Compound	Symmetry	System	Theory	Remark	Result
Ta₂Nb₂TiC₅	Cm, no. 8	-	PET-OMAD-S (machine-learned potential)	-	bulk modulus 279 GPa
TaSi₂C₃	P3m1, no. 156	-	DFT (PBEsol)	-	mass density 6.552 g cm⁻³; ⟨dNN⟩ 1.936 Å; a-axis lattice constant 3.163 Å; c-axis length 15.98 Å; average Ta-site bond length (4 nearest neighbors) 2.054 Å
InGaN2	P3m1	+1% uniaxial strain along [0001]	DFT (PBEsol)	-	average lateral strain -0.225 %
Ti3InN4	Pm-3m	-	PET-MAD-S 1.6 (machine-learned potential)	-	lowest zone-centre optic mode frequency (negative when imaginary) 143.4 cm⁻¹
K2TaNbSe6	Pmm2	-	MACE-MPA-0 (machine-learned potential)	without LO-TO splitting	highest phonon wavenumber at q = 0 (without LO–TO splitting) 289 cm⁻¹
ZrPtS₄	P2/m, no. 10	uniaxially strained by +1% along [001]	PBE0@PBE	-	calculated band gap 1.77 eV
Cs2Pb2H3Br3	Pmm2	-	DFT (PBEsol)	doubtful	harmonic average of the effective mass of holes over crystal directions 0.258 m_0
Rh₂P	Fm-3m, no. 225	-	MACE-MPA-0 (machine-learned potential)	-	ΔHf -0.80 eV per atom